the aqueous conversion of [Sn(NO3)(OH)(H2O)] (seesaw, singlet, ligand bound by 2 O) to [Sn(NO3)(OH)(H2O)3] (square pyramidal, singlet, ligand bound by 1 O), balanced by liquid water; ligand, in any protonation state: nitrate; ωB97M-V/SMD//B3LYP-D4 with 12 explicit outer waters and a learned potential's vibrations (remark: not checked against measurements; unsure by about 10 kJ/mol; a species may have a lower form); standard Gibbs free energy change at 25 °C 14.0 kJ/mol
the aqueous conversion of [WF3(OH)2(H2O)]⁻ (octahedral, triplet) to [WOF3(H2O)2]⁻ (octahedral, singlet), balanced by liquid water; r2SCAN-D4/SMD//B3LYP-D4 with no outer waters (remark: not checked against measurements; a species may have a lower form); standard Gibbs free energy change at 25 °C 65.8 kJ/mol
aqueous conversion of [Ce(C3H5O3)(H2O)7]²⁺ (tricapped trigonal prismatic, doublet, ligand bound by 1 alcohol OH and 1 carboxyl O, protonated at coordinated alcohol O) to [Ce(C3H5O3)(H2O)8]²⁺ (capped square antiprismatic, doublet, ligand bound by 1 carboxyl O, protonated at alcohol O), balanced by liquid water; ligand, in any protonation state: L-lactate; ωB97M-V/SMD//B3LYP-D4 with no outer waters (remark: not checked against measurements); standard Gibbs free energy change at 25 °C 9.2 kJ/mol
aqueous conversion of [ReO3(C2HO4)(H2O)2] (distorted octahedral, singlet, ligand bound by 1 carboxyl O, protonated at carboxyl O) to [ReO3(C2HO4)(H2O)] (octahedral, singlet, ligand bound by 2 carboxyl O, protonated at carboxyl O), balanced by liquid water; ligand, in any protonation state: oxalate; PBE0-D3(BJ)/SMD//B3LYP-D4 with no outer waters (remark: not checked against measurements); standard Gibbs free energy change at 25 °C -12.8 kJ/mol
aqueous conversion of [Mn(C2H5NO2)(OH)(H2O)4]²⁺ (octahedral, quintet, ligand bound by 1 carboxyl O, protonated at amine N) to [Mn(C2H5NO2)(OH)(H2O)3]²⁺ (octahedral, quintet, ligand bound by 2 carboxyl O, protonated at amine N), balanced by liquid water; ligand, in any protonation state: glycinate; PBE0-D3(BJ)/SMD//B3LYP-D4 with no outer waters (remark: not checked against measurements); standard Gibbs free energy change at 25 °C 19.7 kJ/mol
the aqueous conversion of [WO(C6H4O2)2(OH)]⁻ (distorted octahedral, singlet, ligand bound by 4 phenolic O) to [WO2(C6H4O2)(C6H6O2)(OH)]⁻ (octahedral, singlet, ligand bound by 2 phenolic O and 1 phenolic OH, protonated at coordinated phenolic O and phenolic O), balanced by liquid water; ligand, in any protonation state: catecholate; ωB97M-V/SMD//B3LYP-D4 with no outer waters (remark: not checked against measurements); standard Gibbs free energy change at 25 °C 15.9 kJ/mol
aqueous conversion of [VO(C2H3O2)(H2O)4]⁺ (distorted octahedral, doublet, ligand bound by 1 carboxyl O) to [VO(C2H3O2)(H2O)3]⁺ (square pyramidal, doublet, ligand bound by 1 carboxyl O), balanced by liquid water; ligand, in any protonation state: acetate; ωB97M-V/SMD//B3LYP-D4 with no outer waters (remark: not checked against measurements); standard Gibbs free energy change at 25 °C 8.3 kJ/mol
aqueous conversion of [Ce(C2O4)3(H2O)2]³⁻ (distorted dodecahedral, doublet, ligand bound by 6 carboxyl O) to [Ce(C2O4)3(H2O)]³⁻ (capped octahedral, doublet, ligand bound by 6 carboxyl O), balanced by liquid water; ligand, in any protonation state: oxalate; ωB97M-V/SMD//B3LYP-D4 with no outer waters (remark: not checked against measurements); standard Gibbs free energy change at 25 °C 8.6 kJ/mol
aqueous conversion of [Ni(C3H4N2)3(H2O)3]²⁺ (octahedral, triplet, ligand bound by 3 ring N, protonated at ring N ×3) to [Ni(C3H4N2)3(H2O)]²⁺ (square planar, singlet, ligand bound by 3 ring N, protonated at ring N ×3), balanced by liquid water; ligand, in any protonation state: imidazole; PBE0-D3(BJ)/SMD//B3LYP-D4 with no outer waters (remark: not checked against measurements); standard Gibbs free energy change at 25 °C 62.3 kJ/mol
the aqueous conversion of [Sn(HSO4)(H2O)4]⁺ (roughly square pyramidal, singlet, ligand bound by 1 sulfuryl O, protonated at sulfuryl O) to [Sn(HSO4)(H2O)3]⁺ (seesaw, singlet, ligand bound by 1 sulfuryl O, protonated at sulfuryl O), balanced by liquid water; ligand, in any protonation state: sulfate; LC-ωPBE-D3(BJ)/SMD//B3LYP-D4 with no outer waters (remark: not checked against measurements); standard Gibbs free energy change at 25 °C -12.6 kJ/mol
aqueous conversion of [Au(C2H3O2)2(H2O)2]⁺ (square planar, singlet, ligand bound by 2 carboxyl O) to [Au(C2H3O2)(C2H4O2)(OH)(H2O)]⁺ (square planar, singlet, ligand bound by 2 carboxyl O, protonated at carboxyl O), balanced by liquid water; ligand, in any protonation state: acetate; r2SCAN-D4/SMD//B3LYP-D4 with no outer waters (remark: not checked against measurements); standard Gibbs free energy change at 25 °C 23.1 kJ/mol